Crystal; Symmetry; Method; Result; expt.
Ba₂GaHfO₅F; I4mm, #107; DFT (r2SCAN); average volume per atom 14 Å^3/atom; -
Na₂HgS₂; Cmce, #64; DFT (r2SCAN); average volume per atom 25 Å^3/atom; -
Cu₂TiO₃; Cm, #8; DFT (r2SCAN); "density ρ 5.32 g/cm3; signed distance to the hull of all other phases (positive above) 39 meV/atom; cohesive energy (E_coh) 5.38 eV atom⁻¹"; -
iron; Pmmm, #47; DFT (r2SCAN); "maximum local magnetic moment 3.02 μB; μ_0M_s 2.59 T; absolute spin polarisation at the Fermi level 63 %; lowest energy among non-FM spin configurations, referenced to FM 38 meV per magnetic atom"; "Fe (cubic): saturation magnetisation 2.15 T (298 K); Fe (γ, Fm-3m): ordered moment 0.7 μB (for Fe, neutron diffraction)"
CaFe₂(PO₄)₂(OH); Pbam, #55; r²SCAN+U; "density ρ 3.59 g/cm3; signed distance to the hull of all other phases (positive above) -5 meV/atom"; density 3.615 g/cm³ (melonjosephite, X-ray cell)
KPt₃Ga₂; P6/mmm, #191; DFT (r2SCAN); bulk modulus 127 GPa; -
(202̄1)-oriented Ti₂AuO surface; P6₃/mmc, #194; DFT (r2SCAN); surface energy γ 1.4 J m⁻²; -
Lu₃TaO₇; P1̄, #2; DFT (r2SCAN); average volume per atom 13 Å^3/atom; -